First-principles data

| compound | symmetry | system | theory | result |
|---|---|---|---|---|
| (11-20) Ir3Co surface | R-3m | 4.0 Å slab | PBEsol+DMFT | largest screened d-shell local moment in the paramagnetic phase 1.030 μ_B; largest equal-time local magnetic moment of any d shell 1.744 μ_B; quasiparticle mass enhancement 1.824 |
| PtIn6 | P4/mmm | neutral Pt vacancy, 28-atom cell, Pt-rich | DFT-PBEsol | formation energy E_f 1.3 eV |
| Y6AsSb5 | C2/m | - | DFT-r2SCAN | unit-cell edge length a 7.533 angstrom; b-axis lattice constant 13.03 angstrom; length of lattice vector c 7.529 angstrom |
| HSbS2 | P-1 | neutral H vacancy, 32-atom cell | HSE06+D3(BJ) | calculated maximum gap around the Fermi energy 0.967 eV; calculated gap between the highest occupied and lowest unoccupied levels 0.703 eV; net magnetic moment of the simulation cell (spin only) 1 μ_B; maximum site-projected spin moment 0.201 μ_B |
| VReMoO8 | P3m1 | - | r2SCAN+rVV10 | theoretical density 4.753 g/cm^3; mean nearest-neighbour distance 1.763 angstrom; unit-cell edge length a 5.663 angstrom; length of lattice vector c 5.800 angstrom; mean Mo–neighbor distance (4 nearest neighbors) 1.769 angstrom; mean Re–neighbor distance (4 nearest neighbors) 1.744 angstrom |
| (110) MgAu2Bi surface | P4/mmm | 9.7 Å slab | DFT-PBEsol | γ_surf 0.7 J/m^2 |
| B3AlNAs2P | Amm2 | - | DFT-r2SCAN | G_Hill 119.1 GPa; Hill Young's modulus E_H 282.1 GPa; B3AlNP3–B3AlNAs3 mixing energy (Amm2 endmembers as reference) 34.91 meV per atom; Hill-averaged Poisson ratio 0.184; polycrystalline P-wave velocity 8.599 km/s; S-wave velocity of the polycrystalline material 5.350 km/s |
| (110) RuPtNiAl3 surface | P4mm | 4.3 Å slab | DFT-PBEsol | E_vac − E_F 4.9 eV |